| compound | symmetry | case | theory | remark | cell volume per atom [Å^3/atom] |
|---|---|---|---|---|---|
| MnFe3Al2 | Cmmm | at 8 GPa | DFT-PBEsol | - | 10.8 |
| FeI$_{4}$ | I$\bar{4}$2m | - | rVV10 | - | 37.5 |
| Y$_{4}$PdPtN$_{4}$ | Cmmm | - | DFT-r2SCAN | - | 15.1 |
| GaBiSe$_{4}$ | Cmmm | - | SCAN+rVV10 | doubtful: it relaxed to a cell whose proportions differ from the given one's by over 8% | 26.7 |